crystal  space group  case  functional  work function [eV]
AgZnGa  P3m1  (11-20) surface, 8.8 Å film  r2SCAN+D3(BJ)-ATM  4.35